Computed values

At the PBEsol level, an isolated sheet of ordered WS1.5Se0.5 (uniaxial strain of -0.5% in the sheet plane, transverse to the shortest primitive vector) (remark: doubtful) shows an ionization potential of 5.36 eV.

At the LDA level, an isolated sheet of GaSBr shows an ionization potential of 6.38 eV.

At the PBE level, an isolated sheet of ordered In0.5Ga0.5S (keeping the InGaSe2 lattice) shows an ionization potential of 6.09 eV.

At the HSE06 level, an isolated sheet of PbI2 shows an ionization potential of 7.06 eV.

At the HSE06 level, an isolated sheet of ZrO2 shows an ionization potential of 8.93 eV.

According to HSE06@PBE, an isolated sheet of PbAsSe has an ionization potential of 6.11 eV.

At the PBE+D3(BJ) level, an isolated sheet of ZnCl2 shows an ionization potential of 7.93 eV.

At the RPBE level, a sheet of BSb shows an ionization potential of 4.39 eV.

At the HSE06@PBE level, a sheet of Ge2SeTe (+1% biaxial strain in its plane) shows an ionization potential of 4.49 eV.

According to r2SCAN, an isolated sheet of ordered In0.5Ga0.5Se (+3.2% uniaxial strain along the shortest lattice vector) (remark: doubtful) has an ionization potential of 6.06 eV.

According to LDA, an isolated sheet of ZrHfSeS3O2 (in-plane ε_xx = ε_yy = -2%) (remark: doubtful) has an ionization potential of 4.99 eV.

At the r2SCAN level, an isolated sheet of Mo2ZrO8 (in-plane ε_xx = ε_yy = +0.5%) shows an ionization potential of 9.18 eV.